| Formula | Case | Functional | Remark | Forward H/D kinetic isotope effect at 125 °C | Forward H/D kinetic isotope effect at 400 °C |
|---|---|---|---|---|---|
| near-interface Ge dangling bond with three O back-bonds at GeO₂/Ge(001) | 3.7 Å into the amorphous GeO2 from interface 2, total charge 0, reaction: Ge-H + HCl → Ge-Cl + H2 | r2SCAN + harmonic transition-state theory | one path at one site in one model; an end point may not be fully relaxed; the reactants have a lower arrangement; only H's modes are counted; no tunnelling; not checked against measurements | 2.6 | 2.0 |
| Si₂Ge-back-bonded Ge dangling bond near the interface of SiO₂ with strain-free Si₀.₅Ge₀.₅(001) | 0.5 Å into the Si0.5Ge0.5 from interface 2, total charge +1, reaction: Ge-H + H in a bond of the channel → bare Ge + H2 | r2SCAN + harmonic transition-state theory | one path at one site in one model; the reactants have a lower arrangement; only H's modes are counted; no tunnelling; the same calculation in HSE06 missed its lab check | 2.7 | 1.9 |